DFT results

crystal  symmetry  system  method  remark  result
rhombohedral Na4HgP2  R-3m  vacant Hg site  r2SCAN+rVV10 with HSE06 band edges  -  emission bandwidth at room temperature for electron capture by a center of charge +1 0.34 eV
Ba2SrWO6  R-3  Eu on Sr's site  r2SCAN with HSE06 band edges  Its formation energy is below zero at every Fermi level, so either the crystal takes up this defect in bulk, or a competing phase that would limit it isn't listed  emission bandwidth at room temperature for electron capture by a center of charge +2 0.48 eV
Li2PdO2  Immm  interstitial O  r2SCAN with HSE06 band edges  further charges may be stable  300 K emission peak width (FWHM) for capture of a VBM hole by the -1 charge state 0.43 eV
akimotoite (magnesium metasilicate)  R-3  vacant O site  r2SCAN with HSE06 band edges  -  300 K emission peak width (FWHM) for capture of a VBM hole by the 0 charge state 0.92 eV
orthorhombic strontium magnesium tetrafluoride  Cmc2_1  S at the F position, at (0, 0.08, 0.57), Wyckoff 4a  r2SCAN with HSE06 band edges  further charges may be stable  emission bandwidth at room temperature for electron capture by a center of charge 0 0.77 eV
orthorhombic CaYCuTeSe2  Cmcm  Cr at the Cu position  r2SCAN+rVV10 with HSE06 band edges  further charges may be stable  emission bandwidth at room temperature for electron capture by a center of charge +1 0.28 eV
triclinic Tl2SiS3  P-1  Si self-interstitial  r2SCAN+rVV10 with HSE06 band edges  further charges may be stable  emission bandwidth at room temperature for electron capture by a center of charge +2 0.32 eV
monoclinic BiCuO2  P2_1/m  Ni at the Cu position  r2SCAN+rVV10 with HSE06 band edges  -  300 K emission peak width (FWHM) for capture of a VBM hole by the 0 charge state 0.38 eV